Computed values

Compound & Space group & Case & Functional & Computed energy gap [eV] \\
\hline
RhPdYMg & No. 216 & fixed MgYPdAg cell & sX-LDA & 0.00 \\